FeIr2Al8 (Immm, orthorhombic) by r2SCAN meta-GGA -> heat of formation -0.57 eV per atom
Cs4TlCe3Se8 (R-3m, rhombohedral) by r²SCAN+rVV10 -> heat of formation -1.69 eV per atom
Ca2AgZn5 (Cmcm, orthorhombic) by r2SCAN meta-GGA -> heat of formation -0.26 eV per atom
HoRhGe (Pnma, orthorhombic) by r2SCAN meta-GGA -> heat of formation -1.08 eV per atom
Ta3Nb2Fe2 (I4/mmm) by r2SCAN meta-GGA -> heat of formation -0.01 eV per atom
NaCuMgF6 (P312) by r2SCAN meta-GGA -> heat of formation -2.72 eV per atom
Mn2CrGeSe6 (R3, rhombohedral) by r2SCAN meta-GGA -> heat of formation -0.59 eV per atom
GdYCF2 (P3m1) by r2SCAN meta-GGA -> heat of formation -2.65 eV per atom
Hf2ZrMn (P4/mmm, tetragonal) by r2SCAN meta-GGA -> heat of formation 0.02 eV per atom
Ta4CoRh5 (P-1, triclinic) by r2SCAN meta-GGA -> heat of formation -0.45 eV per atom
TiCl3 (C2/m, monoclinic) by r²SCAN+U+rVV10 -> heat of formation -1.90 eV per atom; vs measured: TiCl3 (phase not stated): formation enthalpy = -172.3 kcal/mol (298 K, reduction equilibria)
Sc6ZnAs2 (P-62m, hexagonal) by r2SCAN meta-GGA -> heat of formation -0.81 eV per atom
Ti4Pd3Zn2 (P-3m1, trigonal) by r2SCAN meta-GGA -> heat of formation -0.41 eV per atom
Cs2H2F (C2/m, monoclinic) by r²SCAN+rVV10 -> heat of formation -1.23 eV per atom
NaBrF4 (I4/mcm, tetragonal) by r2SCAN meta-GGA -> heat of formation -1.68 eV per atom
C10H18Cl3N2O5Tb (P-1, triclinic) by r²SCAN+rVV10 -> heat of formation -0.71 eV per atom
RbCuNb3Cl9 (P-1, triclinic) by r2SCAN meta-GGA -> heat of formation -1.55 eV per atom
La3Zn4Sn4 (C2/m, monoclinic) by r2SCAN meta-GGA -> heat of formation -0.61 eV per atom
Ca2Mn3CuGe4 (P-4m2, tetragonal) by r2SCAN meta-GGA -> heat of formation -0.48 eV per atom
Pt14CuGe (Cmmm, orthorhombic) by r2SCAN meta-GGA -> heat of formation -0.08 eV per atom
VMn5Ru6 (Cmmm, orthorhombic) by r2SCAN meta-GGA -> heat of formation -0.18 eV per atom
CaIrO3-type Al2O3 by r2SCAN meta-GGA -> heat of formation -3.02 eV per atom; vs measured: Al2O3 (rhombohedral, R-3c): formation enthalpy = -1675.7 kJ/mol (298 K)
CuPd2O5 (C2/c, monoclinic) by r²SCAN+U -> heat of formation -0.54 eV per atom
ScMnB4 (P6/mmm, hexagonal) by r2SCAN meta-GGA -> heat of formation -0.64 eV per atom